First-principles data

zinc-blende AlAs in F-43m
functional: HSEsol
calculated maximum bandgap in the neighbourhood of the Fermi energy: 2.093 eV
calculated energy gap between occupied and unoccupied states: 2.093 eV
lab value: band gap = 2.15 eV (zincblende, 300 K, indirect)

SrCu2Sb2 in P4/nmm, Cd substituting for Sb (5-fold site), doped with 25% cadmium
functional: PBEsol
near-Fermi-level density of states (DOS, window half-width ≈ 0.4 eV): 0.410 states/eV per atom

γ-yttrium disilicate (010) in P21/c, film thickness 16.2 Å
functional: rev-vdW-DF2
remark: doubtful: it includes the strain energy of another functional's geometry
surface energy γ: 1.24 J m⁻²

hafnium oxide (HfO2) in P42/nmc, Ta substituting for Hf, 1 out of 8
functional: PET-OMat-S (machine-learned potential)
substitution energy E_sub: 3.49 eV

Ti4FeCo3 in Im-3m
functional: PBE
cell volume per atom: 13.2 Å³ per atom

hexagonal cadmium telluride
functional: PBE
unit-cell parameter a: 4.680 angstrom
cell parameter along the c axis: 7.674 angstrom
D_calc: 5.475 g/cm^3
mean nearest-neighbour (NN) spacing: 2.869 angstrom
shortest nearest-neighbor distance: 2.869 angstrom
lab value: a = 4.57, c = 7.47 Å (hexagonal), density = 5.9 g/cm³ (wurtzite, 300 K)

B2 NiMn (110), film thickness 6.2 Å
functional: PBE
near-Fermi-level density of states (DOS, window half-width ≈ 0.2 eV): 0.677 states/eV per atom
near-EF spin polarization: -28.83 %
largest local magnetic moment (spin contribution): 3.627 μ_B

InGaAl3As5 (11-20) in R3m, film thickness 6.2 Å
functional: LDA
E_vac − E_CBM: 5.07 eV